Within LDA, B2 AlRh (Pm-3m, no. 221) (at p = 7.5 GPa) is found to have an electronic density of states near the Fermi level (within about 0.2 eV) of 0.240 states/eV per atom and a mean carrier speed at the Fermi energy of 6.124 10⁵ m/s. InS (Fm-3m, no. 225) was studied in LDA, where its electronic density of states near the Fermi level (within about 0.2 eV) equals 0.488 states/eV per atom and its mean carrier speed at the Fermi energy equals 7.951 10⁵ m/s. Hf2Ta5N7 (C2/m) was studied in PET-OMAD-S (machine-learned potential), where its E_f equals -1.34 eV atom⁻¹. B3 OZn (+2% (111) biaxial strain, out-of-plane dimension fixed) was studied in HSE06@PBE, where its theoretical smallest direct gap equals 2.213 eV. In experiments on unstrained OZn (zinc blende, F-43m), the band gap is 3.27 eV. AuCuSn₂ (P3m1, no. 156) (uniaxially strained by +2% along [0001]) was studied in LDA, where its theoretical VBM–CBM gap equals 0.00 eV. AlGa₂N₃ (P6₃mc, no. 186) was studied in PBEsol (remark: without LO-TO splitting), where its top zone-centre optical mode equals 801 1/cm. ordered InP₀.₅As₀.₅ (P2₁3, no. 198) was studied in PBE, where its E_f equals -0.11 eV atom⁻¹. Within LDA, B2 GaNi (Pm-3m, no. 221) is found to have an electronic density of states near the Fermi level (within about 0.2 eV) of 0.406 states/eV per atom and a mean carrier speed at the Fermi energy of 7.289 10⁵ m/s. Within PBE, N₂SiZn (R3m, no. 160) is found to have a mean atomic volume of 10.8 Å³ per atom. Within PBE, Hf4ZrTa5Si6 (P3) is found to have an electronic density of states near the Fermi level (within about 0.4 eV) of 0.669 states/eV per atom. Within PBEsol, a sheet of Sn2Ge2P2IBr (+1.5% biaxial strain in its plane) is found to have an energy relative to the unstrained structure of 2.145 meV per atom and an average in-plane stress (tensile positive) of 1.149 N/m. AuGa₃ (Fm-3m, no. 225) was studied in PET-OMAD-S (machine-learned potential), where its mean atomic volume equals 17.4 Å³ per atom. Within PBE, LiGaTe2 (R3m) (on the lattice of LiInTe2) is found to have a mean nearest-neighbour (NN) spacing of 2.678 Å and an average Ga-site bond length (4 nearest neighbors) of 2.798 Å. Within RPBE, MnPt (P4/mmm, no. 123) (sheared by +3% between the [100] and [001] axes) is found to have an electronic density of states near the Fermi level (within about 0.4 eV) of 0.502 states/eV per atom and a maximum spin magnetic moment on a single atom of 3.659 μB. In the lab, unstrained MnPt (P4/mmm) shows an ordered moment of 4.3 μB (for Mn, atomically ordered). CuAu-ordered Ga2AsSb (P-4m2) was studied in PET-OMAD-S+D3(BJ) (machine-learned potential), where its second-order elastic constant C44 equals 45.82 GPa, its Poisson's ratio from the Hill-averaged bulk and shear moduli equals 0.268, its hardness (Vickers, empirical estimate) equals 5.128 GPa, its longitudinal acoustic velocity (polycrystalline average) equals 4.352 km/s, its v_t (polycrystal) equals 2.450 km/s and its Debye temperature (elastic) equals 278.8 K. HfMnO₆Sr₂ (P4/mmm, no. 123) (under biaxial strain of +1.2% in the (001) plane) was studied in PBEsol (remark: not the ground state), where its unit cell dimension a equals 4.036 Å, its lattice constant c equals 7.754 Å, its density equals 6.634 g/cm^3, its mean nearest-neighbour (NN) spacing equals 2.098 Å, its distance from hafnium to the closest atom in its first coordination shell equals 2.018 Å and its first-shell Hf bond distance (max.) equals 2.052 Å.